Calculated properties

Compound & Symmetry & System & Method & Result & experimental value \\
\hline
WTiO5 & I4mm, tetragonal & P = 10 GPa & PBE & length of lattice vector a 5.140 angstrom; lattice parameter c 8.724 angstrom; volumetric mass density 4.492 g/cc; average nearest-neighbour interatomic distance 1.827 angstrom; average distance from the Ti site to its 5 nearest neighbors 1.853 angstrom & - \\
TaSbV2O10 & P4, tetragonal & (001) plane strained biaxially by -0.8% & PET-OMat-S+D3(BJ) (machine-learned potential) & mean atomic volume 13 Å^3/atom & - \\
CuPt-ordered In2PAs & R3m & +1% uniaxial strain along [0001] & PBEsol & average lateral strain -0.225 % & - \\
Ti2N2FBr & Pmm2, orthorhombic & - & PBE+D3(BJ) & theoretical E_gap 0.6 eV & - \\
HfSnS3Se & Cm & -2% biaxial strain in the (001) plane & PBE+D3(BJ) & length of lattice vector a 12.95 angstrom; lattice constant b 3.591 angstrom; lattice parameter c 6.475 angstrom; volumetric mass density 5.830 g/cc; average nearest-neighbour interatomic distance 2.557 angstrom; shortest S–neighbor distance in the first coordination shell 2.517 angstrom & - \\
Mo4S2Se3Te3 & P3m1, trigonal & - & r2SCAN+rVV10 & length of lattice vector a 3.354 angstrom; lattice parameter c 26.70 angstrom; volumetric mass density 6.816 g/cc; average nearest-neighbour interatomic distance 2.557 angstrom & - \\
ZrO2 & P42/nmc & - & GW (G₀W₀@PBE) & theoretical E_gap 5.6 eV & band gap 5.8 eV (tetragonal) \\
Ta3Hf2V3C8 & Pm, monoclinic & - & r2SCAN+rVV10 & density of states N(E) averaged over approximately EF ± 0.4 eV 0.435 states/eV per atom & - \\